DFT results

Formula  Symmetry  System  Method  Remark  top zone-centre optical mode [cm^-1]
cubic perovskite MoPbO3  -  at 6 GPa  DFT-PBE  without LO-TO splitting  591
HfNbGe2  R-3m  -  PET-OMat-S (machine-learned potential)  without LO-TO splitting  251